First-principles data

compound  space group  system  theory  remark  result
wurtzite GaN  P63mc, hexagonal  niobium substitutional on gallium, charge 0, spin 1, about C3v symmetry, nucleus: Ga with 4 N at 1.94 to 1.97 Å, 3.09 Å from the atom with the most spin, mean of 3 alike  r2SCAN on HSE06 geometries  -  quadrupole coupling eQVzz/h of ⁶⁹Ga -5.92 MHz; net spin on the atom (in its Voronoi cell) 0.015 electrons
monoclinic Ga2O3  -  complex of an indium substitutional on gallium and a vacancy on the oxygen sublattice, charge +1, spin 1/2, on the Ga site with 4 O at a mean 1.84 Å and the O site with 3 Ga at a mean 1.91 Å, about Cs symmetry, nucleus: Ga with 4 O at 1.82 to 1.92 Å, 5.6 Å from the atom with the most spin  HSE06  this charge is never the stable one  quadrupole coupling eQVzz/h of ⁶⁹Ga 24.1 MHz; field-gradient asymmetry η 0.28; net spin on the atom (in its Voronoi cell) 0.003 electrons; net s spin on the atom (in its PAW sphere) 0.001 electrons; net p spin on the atom (in its PAW sphere) 0.001 electrons